Computed values

Q: What does HSE06 + SOC give for the InAs/InxAl1−xAs (x = 0.5625) heterojunction on In0.5625Al0.4375As(001)?
A: The E_c(second layer) - E_c(first layer) is 0.600 eV, the E_v(first layer) - E_v(second layer) is 0.361 eV, the theoretical band gap E_g of the first layer is 0.325 eV and the theoretical band gap E_g of the second layer is 1.29 eV.

Task: estimate the HSE06 + SOC result for In0.125Ga0.875As/GaAs on GaAs(001).
Answer: E_c(second layer) - E_c(first layer) 0.151 eV, E_v(first layer) - E_v(second layer) 0.0639 eV, theoretical band gap E_g of the first layer 1.09 eV and theoretical band gap E_g of the second layer 1.30 eV